Calculated properties

Q: What does DFT-r2SCAN give for the Al2 Nb1 Ni1(1 0 0) surface (I-4m2, tetragonal) (film thickness 7.5 Å) (remark: doubtful: it includes the strain energy of another functional's geometry)?
A: The surface energy σ is 1.92 J/m².